Compound & Symmetry & Case & Theory & Remark & Result & expt. \\
\hline
Rh$_{3}$HfMg$_{2}$ & P-3m1 & - & r2SCAN & - & net magnetization 0.00 μB per atom & - \\
Ni3In2Bi5 & C2/m & - & r²SCAN+rVV10 & - & net magnetization 0.00 μB per atom & - \\
Sr2Mg3ZnP4 & P-3m1 & - & HSE06 & - & volume deformation potential a$_{V}$ of the smallest direct HSE06 gap 0.47 eV & - \\
(210)-oriented NaAsSe$_{2}$ surface & Pc & - & r²SCAN+rVV10 & - & surface energy γ 0.29 J/m2 & - \\
PtCo$_{2}$V & Pmmn & - & r2SCAN & - & calculated band gap 0.00 eV & - \\
ZnMgCa$_{2}$As$_{2}$Cl$_{2}$ & R3m & - & AMSET (on r²SCAN's bands) & - & μ$_{e}$ in the photovoltaic cell 149.3 cm²/(V s); hole drift mobility in the PV cell 34.4 cm²/(V s) & - \\
V$_{2}$SiO$_{6}$ & C2/m & - & r²SCAN+U & - & mass density 3.55 g/cm^3; decomposition energy (negative if stable) 92 meV atom⁻¹ & - \\
WBe$_{3}$N$_{4}$ & P6$_{3}$mc & - & HSE06 & - & calculated band gap 4.31 eV & - \\
TiMn$_{3}$N$_{3}$ & Pm-3m & - & r2SCAN & - & average volume per atom 10.3 Å^3/atom & - \\
LaSr & P-3 & - & r2SCAN & the magnetic order is undecided & net magnetization 0.14 μB per atom & - \\
NbBiO$_{5}$ & P3$_{1}$ & - & r²SCAN+rVV10 & - & mass density 6.10 g/cm^3; decomposition energy (negative if stable) 134 meV atom⁻¹; cohesive energy per atom 5.26 eV/atom & - \\
Pt5Se4 & P21/c & no spin & r²SCAN+rVV10 & - & formation energy per atom -0.07 eV/atom & Pt5Se4 (P21/c): formation enthalpy -265.4 kJ/mol (298 K) \\
InMn$_{3}$Cs$_{3}$AsF$_{9}$ & C222 & - & r2SCAN & - & formation energy per atom -2.60 eV/atom & - \\
FeVO3 & R3c & - & r²SCANh & - & average volume per atom 10.0 Å^3/atom & - \\
InNiO$_{3}$ & R3 & - & r²SCAN+U & - & average volume per atom 10.9 Å^3/atom & - \\
Mo$_{6}$SnS$_{8}$ Chevrel phase & - & - & the RPA on formation and cohesion (on r²SCAN's orbitals) & - & cohesive energy in the random-phase approximation 4.93 eV/atom & - \\